Simulation summary

r2SCAN meta-GGA run on orthorhombic CuSe finished: net magnetic moment μ = 0.00 μB per atom
r2SCAN meta-GGA run on Dy4TcGa12 (Im-3m) (remark: 4f moments left out) finished: net magnetic moment μ = 0.00 μB per atom
r2SCAN meta-GGA run on Hf15VO32 (Cm) finished: ΔH_f = -3.59 eV atom⁻¹
G0W0 from r²SCAN (with r²SCAN's spin-orbit coupling added) run on chalcopyrite ZnSnP2 (I-42d) finished: minimum vertical band gap from one-shot GW with spin-orbit coupling = 1.64 eV, calculated difference between the direct and fundamental band gaps (G0W0+SOC) = 0.00 eV
r2SCAN meta-GGA run on Ba2CrSbO6 (P63/mmc) finished: bulk modulus = 140 GPa
the study of a defect (r²SCAN, against HSE06's band edges) run on Cu2CdGeSeS3 (Cm), As interstitial finished: energy of formation of the defect with the Fermi energy at the gap centre, in the growth limit that favours it = 3.03 eV, formation energy of the interstitial with the Fermi level at midgap, referenced to the pure element = 2.87 eV
revTPSS run on DyPtBi (F-43m), interstitial N (remark: sensitive to the k-mesh) finished: E_bind (single N interstitial) = -1.90 eV
HSE06 hybrid DFT run on SrHfP2 (R-3m) finished: volume per atom = 22.7 Å³/atom
DFT (PBEsol) run on Sc5Ru4Au (P4/mmm) finished: shear elastic modulus = 61 GPa, Young's modulus = 160 GPa
HSE06 hybrid DFT run on BaF2 (P63/mmc) finished: calculated minimum direct band gap = 8.18 eV, calculated fundamental gap including spin–orbit effects = 7.99 eV; vs experimental value: BaF2 (cubic fluorite, Fm-3m): band gap = 11.0 eV; BaF2 (fluorite, Fm-3m): smallest direct gap = 11.0 eV (single crystal, Γ15-Γ1 interband transition, above exciton peak, reflection spectra)
r2SCAN meta-GGA run on (111)-oriented L21 Ir2MnGa surface finished: work function φ = 4.87 eV
r2SCAN meta-GGA run on Y7MoNi8Bi8 (F-43m) finished: calculated energy gap = 0.00 eV
r2SCAN meta-GGA run on (211)-oriented Cu3Au-type Pt3Pb surface finished: work function φ = 4.60 eV
the study of adsorption in HSE06+D4 (starting from r²SCAN's structures) run on (0001)-oriented SrNi4O8 surface (R-3m), slab: large finished: energy of adsorption of NH3 from the D4-corrected HSE06 hybrid functional = -1.28 eV
r2SCAN meta-GGA run on ZnRuO4 (P2/c), neutral O monovacancy finished: vacancy-induced change in total magnetic moment = 0.19 μ_B
rev-vdW-DF2 run on (101)-oriented ZrTe2S surface (P21/m) finished: surface formation energy = 0.22 J/m²